theta-Al2O3, fluorine substitutional on oxygen (F(O)) (site 2 of 3), 5.56% F substitution
functional: HSE06@PBE
calculated widest band gap in the vicinity of the Fermi level: 3.999 eV
calculated gap between the highest occupied and lowest unoccupied levels: 1.585 eV
total spin magnetic moment of the cell: 1 μB
highest spin moment of any atom: 0.120 μB
measured: undoped Al2O3 (θ, C2/m): band gap 7.4 eV

As2 Ga1 In3 P2 [Amm2, orthorhombic]
functional: HSE06@PBE
calculated widest band gap in the vicinity of the Fermi level: 0.763 eV
calculated gap between the highest occupied and lowest unoccupied levels: 0.763 eV

As2 Ga4 In3 P5 [Cm, monoclinic], silicon substitutional on arsenic (Si(As)) (next to 3 Ga and 1 In), 1/4 substitution
functional: DFT (r2SCAN)
calculated widest band gap in the vicinity of the Fermi level: 1.048 eV
calculated gap between the highest occupied and lowest unoccupied levels: 0.000 eV

NaLiAl2Se4 [C2221]
functional: hybrid DFT (HSE06)
calculated widest band gap in the vicinity of the Fermi level: 3.692 eV
calculated gap between the highest occupied and lowest unoccupied levels: 3.692 eV

O7 Sc2 Ti2 [C2/m, monoclinic], magnesium substitutional on scandium (Mg(Sc)), 16.7% Mg substitution
functional: r2SCAN0
calculated widest band gap in the vicinity of the Fermi level: 4.853 eV
calculated gap between the highest occupied and lowest unoccupied levels: 0.000 eV
total spin magnetic moment of the cell: 1 μB
highest spin moment of any atom: 0.190 μB

Ga1 In1 O6 Sc2 [P-3m1, trigonal], neutral oxygen monovacancy (V(O)) (next to 3 Ga and 1 Sc), 30-atom simulation cell
functional: hybrid DFT (HSE06)
calculated widest band gap in the vicinity of the Fermi level: 2.398 eV
calculated gap between the highest occupied and lowest unoccupied levels: 2.398 eV

Ge2 Si5 [Imma, orthorhombic]
functional: AM05
calculated widest band gap in the vicinity of the Fermi level: 0.314 eV
calculated gap between the highest occupied and lowest unoccupied levels: 0.314 eV

anatase HfO2, neutral hafnium monovacancy (V(Hf)), 30-atom simulation cell
functional: WC
calculated widest band gap in the vicinity of the Fermi level: 3.770 eV
calculated gap between the highest occupied and lowest unoccupied levels: 0.339 eV
measured: undoped HfO2 (monoclinic, P21/c): band gap 5.7 eV

Hf1 O5 W1 [Pmc21, orthorhombic]
functional: HSE06@PBE
calculated widest band gap in the vicinity of the Fermi level: 3.933 eV
calculated gap between the highest occupied and lowest unoccupied levels: 3.933 eV

Mo2 S5 Se3 W2, two-dimensional structure
functional: HSEsol
calculated widest band gap in the vicinity of the Fermi level: 2.099 eV
calculated gap between the highest occupied and lowest unoccupied levels: 2.099 eV

Hf1 O9 Sr3 Ti2 [P-3m1, trigonal]
functional: HSE03
calculated widest band gap in the vicinity of the Fermi level: 3.473 eV
calculated gap between the highest occupied and lowest unoccupied levels: 3.473 eV

Ga4AlP3As2 [Cm]
functional: DFT (LDA)
calculated widest band gap in the vicinity of the Fermi level: 0.850 eV
calculated gap between the highest occupied and lowest unoccupied levels: 0.850 eV

Y2Sc2InN5 [R3m]
functional: SCAN
calculated widest band gap in the vicinity of the Fermi level: 0.978 eV
calculated gap between the highest occupied and lowest unoccupied levels: 0.978 eV

ordered In0.5Ga0.5Se [R3m, rhombohedral], tellurium substitutional on selenium (Te(Se)) (next to 3 In), 1/14 substitution
functional: RPBE+D3
calculated widest band gap in the vicinity of the Fermi level: 0.452 eV
calculated gap between the highest occupied and lowest unoccupied levels: 0.452 eV

I1 P1 Ti1 [P3m1, trigonal], selenium substitutional on phosphorus (Se(P)), 1/9 substitution
functional: r2SCANh
calculated widest band gap in the vicinity of the Fermi level: 0.655 eV
calculated gap between the highest occupied and lowest unoccupied levels: 0.532 eV
total spin magnetic moment of the cell: 1 μB
highest spin moment of any atom: 0.127 μB

zinc-blende MgTe
functional: PBEsol+D3
calculated widest band gap in the vicinity of the Fermi level: 2.224 eV
calculated gap between the highest occupied and lowest unoccupied levels: 2.224 eV
measured: band gap 3.4 eV (zincblende, direct, low temperature)

Ga1 S1, antimony substitutional on sulfur (Sb(S)) in a sheet, 1/18 substitution
functional: DFT (PBE)
calculated widest band gap in the vicinity of the Fermi level: 1.617 eV
calculated gap between the highest occupied and lowest unoccupied levels: 0.125 eV

ordered Ge0.5Si2.5N4 [I-4, tetragonal], sulfur substitutional on nitrogen (S(N)) (next to 1 Ge and 2 Si), 6.25% S substitution
functional: DFT (PBEsol)
calculated widest band gap in the vicinity of the Fermi level: 1.570 eV
calculated gap between the highest occupied and lowest unoccupied levels: 0.000 eV

Cl6 K1 Rb1 Ti1 [F-43m, cubic], antimony substitutional on titanium (Sb(Ti)), 1/4 substitution
functional: DFT (PBE)
calculated widest band gap in the vicinity of the Fermi level: 1.363 eV
calculated gap between the highest occupied and lowest unoccupied levels: 0.173 eV

Al5 In1 N6 [P3m1, trigonal], magnesium substitutional on aluminum (Mg(Al)) (site 5 of 5), 6.67% Mg substitution
functional: DFT (PBEsol)
calculated widest band gap in the vicinity of the Fermi level: 1.898 eV
calculated gap between the highest occupied and lowest unoccupied levels: 0.000 eV

ordered AlSe0.75S0.25 [P3m1, trigonal], neutral sulfur monovacancy (V(S)), 32-atom simulation cell
functional: PBEsol+D3(BJ)
calculated widest band gap in the vicinity of the Fermi level: 0.662 eV
calculated gap between the highest occupied and lowest unoccupied levels: 0.662 eV

K1 Mg1 P1 [P4/nmm, tetragonal]
functional: DFT (PBEsol)
calculated widest band gap in the vicinity of the Fermi level: 1.746 eV
calculated gap between the highest occupied and lowest unoccupied levels: 1.746 eV

galena (PbS) [Fm-3m], neutral O interstitial, 32-atom cell
functional: hybrid DFT (HSE06)
calculated widest band gap in the vicinity of the Fermi level: 0.648 eV
calculated gap between the highest occupied and lowest unoccupied levels: 0.648 eV
measured: undoped PbS (Fm-3m): band gap 0.41 eV (bulk)

Ga3Al4P7 [R3m], neutral Ga-on-Al antisite (site 2 of 4), 42-atom cell
functional: HSE06@PBE
calculated widest band gap in the vicinity of the Fermi level: 2.256 eV
calculated gap between the highest occupied and lowest unoccupied levels: 2.256 eV